amorphous InGaZnO4 of low density (4.75 g/cm³), O atom (bonded to 1 In and 3 Zn at 1.97 to 2.12 Å), defect-free, quenched sample 2
functional: HSE06 on r2SCAN geometries
remark: such values missed their lab check; a learned potential made the glass
¹⁷O quadrupole coupling constant (C_Q): -2.44 MHz

reaction Ru(Me-amd)(CO)2* → Ru(CO)2* + Me-amd* on Ru(10-11), Me-amd: N,N'-dimethylacetamidinate
functional: harmonic transition-state theory on optB88-vdW//rev-vdW-DF2
remark: the same calculation in rev-vdW-DF2 missed its lab check on barriers
log10 of the rate constant of the forward reaction in s⁻¹ at 200 °C: 7.2
log10 of the rate constant of the forward reaction in s⁻¹ at 300 °C: 8.2
log10 of the rate constant of the forward reaction in s⁻¹ at 400 °C: 8.9
log10 of the reverse rate constant in s⁻¹ at 300 °C, per site at unit coverages: 5.3

adsorbed CH$_{3}$CHCH on Cu(111)
functional: rev-vdW-DF2
remark: this method missed its lab check
E$_{f}$ (vs. CH$_{4}$(g), H$_{2}$(g)): 3.17 eV

hydrolytic Si–N scission by the acid H$_{3}$O⁺(aq) in a Si(NHSiH$_{3}$)$_{2}$F-NHSiH$_{3}$ cluster representing silicon nitride, 3 further explicit waters, etchant at 1 mol/L, associative path
functional: ωB97M-V/SMD//B3LYP-D4
remark: this method missed its lab check; ωB97M-V's Si-N barriers are far below those from measured etch rates
largest free energy barrier at 25 °C measured from the reactants or any preceding minimum: 46.6 kJ mol⁻¹
log₁₀(k$_{TST}$/s⁻¹) per bond (25 °C, [etchant] = 1 M): 4.6
decimal logarithm of the second-order Eyring rate coefficient per bond in dm³ mol⁻¹ s⁻¹ at 25 °C and infinite dilution: 4.6